DFT results

At the PBE level, monoclinic ScGa3O6 in Cm shows a mass density of 5.011 g/cm^3, a ⟨dNN⟩ of 1.900 Å, a length of lattice vector a of 12.73 Å, a b lattice parameter of 3.145 Å, a unit cell dimension c of 5.953 Å and an angle β between the conventional lattice vectors a and c of 103.2 deg.